Mg6LaCu2 (P4/mmm), Mn substituting for Cu, 12.5% Mn / r2SCAN+rVV10 / net magnetic moment of the simulation cell (spin only): 3.51 μ_B / highest spin moment of any atom: 4.040 μ_B
ZnHfN2 (P3m1), Si at the N position (Si_N) (6-fold site), 1 of 18 replaced / optB86b-vdW / net magnetic moment of the simulation cell (spin only): 0.999 μ_B / highest spin moment of any atom: 0.195 μ_B
Li2CuRhO4 (P2/m), neutral Li monovacancy (V_Li) (6-fold site), periodic cell with 32 atoms / HSE06 / net magnetic moment of the simulation cell (spin only): 4.999 μ_B / highest spin moment of any atom: 0.681 μ_B
VSe (Cmcm), Co at the vanadium position (Co_V), 1 of 16 replaced / PBEsol (remark: doubtful) / net magnetic moment of the simulation cell (spin only): 0.140 μ_B / highest spin moment of any atom: 2.087 μ_B
BaHfS3 (R-3c), neutral S vacancy, 30-atom cell / PBEsol (remark: doubtful) / net magnetic moment of the simulation cell (spin only): 0.413 μ_B / highest spin moment of any atom: 0.028 μ_B
Hg2Zn6S5Se3 (R3m), As at the Se position (As_Se) (site 1 of 3), 1 of 9 replaced / HSE06 (remark: doubtful) / net magnetic moment of the simulation cell (spin only): 0.000 μ_B / highest spin moment of any atom: 0.063 μ_B
ZrMn6AlSn5 (P-6m2), Sb at the Sn position (Sb_Sn) (site 2 of 4), 20% Sb doping / AM05 / net magnetic moment of the simulation cell (spin only): 12.59 μ_B / highest spin moment of any atom: 2.205 μ_B
scheelite-type YVO4, Ir at the vanadium position (Ir_V), 25% Ir doping / r²SCAN / net magnetic moment of the simulation cell (spin only): 2 μ_B / highest spin moment of any atom: 0.884 μ_B
zircon-type ScVO4, Te at the vanadium position (Te_V), 1 of 8 replaced / PBEsol / net magnetic moment of the simulation cell (spin only): 1 μ_B / highest spin moment of any atom: 0.154 μ_B
Mg2HgZn5S8 (P3m1), neutral Zn vacancy (site 3 of 5), 64-atom cell / LDA (remark: doubtful: the moment doesn't fit the electron count, so bands are partly filled on this k-mesh) / net magnetic moment of the simulation cell (spin only): 1.258 μ_B / highest spin moment of any atom: 0.155 μ_B
SrIn2SnO6 (R3), neutral In on the Sn site (In_Sn), periodic cell with 40 atoms / TM / net magnetic moment of the simulation cell (spin only): 1 μ_B / highest spin moment of any atom: 0.156 μ_B
Cs2Sb (Pnma), neutral Cs monovacancy (V_Cs) (11-fold site), periodic cell with 48 atoms / TM / net magnetic moment of the simulation cell (spin only): 0.993 μ_B
Pd5AgSe (P4/mmm), Mn at the Pd position (Mn_Pd) (12-fold site), 1 of 20 replaced / HSE06 / net magnetic moment of the simulation cell (spin only): 5.048 μ_B / highest spin moment of any atom: 4.580 μ_B
rock-salt MgSe (Fm-3m), Ni at the Mg position (Ni_Mg), 1 of 27 replaced / PBEsol / net magnetic moment of the simulation cell (spin only): 2 μ_B / highest spin moment of any atom: 1.230 μ_B
MgZn2O3 (I-4m2), neutral Mg monovacancy (V_Mg), periodic cell with 30 atoms / r²SCAN / net magnetic moment of the simulation cell (spin only): 2 μ_B / highest spin moment of any atom: 0.267 μ_B
Hf3Zr2S4Se6, Bi at the Hf position (Bi_Hf) (next to 6 Se) in a sheet, 1 of 6 replaced / LDA (remark: doubtful) / net magnetic moment of the simulation cell (spin only): 0.294 μ_B / highest spin moment of any atom: 0.024 μ_B
Lu3TaO7 (C2221), Ti substituting for Lu (7-fold site), 1 in 12 / r²SCAN / net magnetic moment of the simulation cell (spin only): 1 μ_B / highest spin moment of any atom: 0.695 μ_B
ferroelectric LiNbO3 (R3c), Rh at the Nb position (Rh_Nb), 1 of 8 replaced / r2SCAN+rVV10 / net magnetic moment of the simulation cell (spin only): 2 μ_B / highest spin moment of any atom: 0.917 μ_B
Al2B5N7 (Cm), neutral B monovacancy (V_B) (site 2 of 3), periodic cell with 42 atoms / HLE16 / net magnetic moment of the simulation cell (spin only): 1 μ_B / highest spin moment of any atom: 0.674 μ_B
InGa3Al3As7 (R3m), neutral Al on the As site (Al_As) (site 3 of 7), periodic cell with 42 atoms / LDA (remark: doubtful: the moment doesn't fit the electron count, so bands are partly filled on this k-mesh) / net magnetic moment of the simulation cell (spin only): 0.999 μ_B / highest spin moment of any atom: 0.258 μ_B
Fr2LaAgBr6 (Fm-3m), neutral interstitial La (La_i), periodic cell with 40 atoms / r2SCAN+D3(BJ) / net magnetic moment of the simulation cell (spin only): 1 μ_B / highest spin moment of any atom: 0.326 μ_B
LiCaN (P42/mmc), neutral N monovacancy (V_N), periodic cell with 24 atoms / PBEsol (remark: doubtful: the moment doesn't fit the electron count, so bands are partly filled on this k-mesh) / net magnetic moment of the simulation cell (spin only): 0.778 μ_B / highest spin moment of any atom: 0.021 μ_B
cubic CaSiO3 perovskite (Pm-3m), Fe at the Ca position (Fe_Ca), 1 of 8 replaced / HSE06 / net magnetic moment of the simulation cell (spin only): 4 μ_B / highest spin moment of any atom: 3.733 μ_B
ordered Ga0.875Al0.125P (Pm), neutral P monovacancy (V_P) (site 4 of 6), periodic cell with 32 atoms / PBEsol (remark: doubtful: the moment doesn't fit the electron count, so bands are partly filled on this k-mesh) / net magnetic moment of the simulation cell (spin only): 0.777 μ_B / highest spin moment of any atom: 0.084 μ_B
tetragonal BaMoO4, Ga at the Mo position (Ga_Mo), 1 of 8 replaced / PBEsol / net magnetic moment of the simulation cell (spin only): 3 μ_B / highest spin moment of any atom: 0.588 μ_B
tetragonal LaVO4, Cu at the vanadium position (Cu_V), 1 of 6 replaced / PBEsol (remark: doubtful: the moment doesn't fit the electron count, so bands are partly filled on this k-mesh) / net magnetic moment of the simulation cell (spin only): 2.667 μ_B / highest spin moment of any atom: 0.786 μ_B
rutile SnO2 (P42/mnm), As at the O position (As_O), 6.25% As doping / PBEsol+SOC / net magnetic moment of the simulation cell (spin only): 0.924 μ_B / highest spin moment of any atom: 0.341 μ_B / maximum on-site orbital magnetic moment (absolute value): 0.006 μ_B
Mg6SnO8 (Fm-3m), Ag substituting for Mg, 1 in 24 / r²SCAN / net magnetic moment of the simulation cell (spin only): 1 μ_B / highest spin moment of any atom: 0.470 μ_B
V2MnBr6 (C2/m), neutral Br monovacancy (v_Br) (next to 1 Mn and 2 V), periodic cell with 27 atoms / r2SCAN+rVV10 (remark: not the ground state) / net magnetic moment of the simulation cell (spin only): 34 μ_B / highest spin moment of any atom: 4.634 μ_B
LiTi3O6 (R3), neutral Ti monovacancy (V_Ti) (site 2 of 3), periodic cell with 40 atoms / HSE06 / net magnetic moment of the simulation cell (spin only): 0.000 μ_B / highest spin moment of any atom: 0.000 μ_B
Bi2FeAlO6 (R-3), neutral Al on the Fe site (Al_Fe), periodic cell with 40 atoms / MVS (remark: not the ground state) / net magnetic moment of the simulation cell (spin only): 14.99 μ_B / highest spin moment of any atom: 4.132 μ_B
Ca2SnO4 (Pbam), Nb substituting for Sn, 1 in 4 / MVS / net magnetic moment of the simulation cell (spin only): 0.997 μ_B / highest spin moment of any atom: 0.723 μ_B